gaseous IrMeF3⁻ (triplet, anion of: trifluoro(methyl)iridium) was studied in ωB97X-D3(BJ), where its widest F–Ir–F angle equals 179 deg.